Simulation summary

Crystal	Space group	Method	Result
monoclinic RbCaPSe4	No. 11	r2SCAN+rVV10	mean Bader effective charge QB of Rb 0.83 e; mean Bader effective charge QB of Ca 1.52 e; mean Bader effective charge QB of P 0.54 e; mean Bader effective charge QB of Se -0.72 e
orthorhombic Rb5YbO4	No. 59	r2SCAN meta-GGA	net spin moment 0.00 μB per atom